First-principles data

Compound, System, Functional, Remark, Result
Ru(0001) surface with a 1/4 ML p(2×2) oxygen adlayer in hcp hollow sites, "surface Ru atom (bonded to 9 Ru, and to C of the adsorbate; 1.2 Å below the adsorbate-free surface's top heavy atom) beside intact adsorbed HCHO, at a coverage of 0.99/nm²", RPBE ΔSCF on r2SCAN+rVV10 geometries, -, BE(Ru 3d5/2) relative to the Fermi edge with single-line experimental calibration 279.52 eV; Ru 3d5/2 BE shift from the substrate signal -0.47 eV
clean RuAl(110) surface, "surface Ru atom (bonded to 6 Al and 4 Ru, and to 2 C of the adsorbate; 0.1 Å above the adsorbate-free surface's top heavy atom; one of 2 alike) beside intact adsorbed benzotriazole, at a coverage of 1.00/nm²", RPBE ΔSCF on r2SCAN+rVV10 geometries, "its lab check passed, but had no case like this; its calibration, in a metal, may not carry over", BE(Ru 3d5/2) relative to the Fermi edge with single-line experimental calibration 278.97 eV